First-principles data

formula & case & theory & remark & base-10 logarithm of the uptake rate on Ru(0001) relative to TiO$_2$ at 250 °C & base-10 logarithm of the uptake rate on Ru(0001) relative to TiO$_2$ at 350 °C \\
\hline
bare Ru(0001) versus amorphous TiO2 with 4.1 OH per nm² & initial uptake of bis(ethylcyclopentadienyl)ruthenium with no inhibitor, precursor at 10 Pa & transition-state theory on optB88-vdW//r²SCAN+rVV10 (no better than guessing on published processes) & r2SCAN+rVV10 missed its lab check on sticking probabilities; first steps on ideal surfaces, not a film's selectivity; one patch of a glass that a learned potential made; this approach missed its lab check on selectivity; uptake on Ru(0001) may be too high & 9.4 & 8.0 \\